Calculated properties

compound & symmetry & system & functional & remark & result \\
\hline
carbon & Fd$\bar{3}$m & substitutional Mo impurity (MoC), M$_{tot}$ = 1 μ_B at q = +1, M$_{tot}$ = 2 μ_B at q = 0 & HSE06 & - & offset ΔQ of the potential energy curve minima for charge states +1 and 0 0.42 amu^½ Å; ΔR$_{max}$ between charge states +1 and 0 0.04 Å \\
β-Si3N4(0001) with 6.0 NH2 and 6.0 NH per nm² & - & etch step (*N)2(*NH)Si(NH2) + HI(g) → (*N)2(*NH)SiI + NH3(g) (HI replacing NH2), 1.50 nm² cell & transition-state theory on r2SCAN+rVV10 & this method missed its lab check on barriers; a higher saddle may lie on the way; the saddle covers only a later part of the step; the saddle may be that of another motion & log10(rate/s⁻¹) per free site, from the gas at 1 Torr and 25 °C -11.2; log10(rate/s⁻¹) per free site, from the gas at 1 Torr and 250 °C -5.0; log10(rate/s⁻¹) per free site, from the gas at 1 Torr and 600 °C -1.7; log k (k in s⁻¹) for barrier crossing from the initial state at 25 °C -19.0; log k (k in s⁻¹) for barrier crossing from the initial state at 250 °C -4.9; log k (k in s⁻¹) for barrier crossing from the initial state at 600 °C 2.7 \\
polar orthorhombic HfO$_{2}$ (space group 29) with cation-site Sr at 6.25% and compensating O vacancies on 3.12% of the O sublattice & - & zero stress, single Hf$_{30}$Sr$_{2}$O$_{62}$ SQS, single domain, axis 1 ∥ long axis, axis 3 ∥ P (fluorite reference) & LDA & not checked against measurements & C11 383 GPa; C22 361 GPa; C33 363 GPa; C23 124 GPa; C13 127 GPa; C12 154 GPa \\
Sc-doped wurtzite AlN with Sc on 12.5% of cation sites & - & fully relaxed, single Al$_{42}$Sc$_{6}$N$_{48}$ SQS & r2SCAN & the same calculation in r2SCAN+rVV10 missed its lab check & ε∞ (E ⊥ c) 4.48; ε$_{∞}$,∥ 4.68 \\